First-principles data

Calculations on a Cu3 Pt1(100) slab in P2/m, #10 (4.2 Å film) with DFT (LDA) yield a γ_surf of 2.36 J/m2. With DFT-PBE, we obtain for a rock-salt MgTe(001) slab (11.9 Å film) a γ_surf of 0.21 J/m2.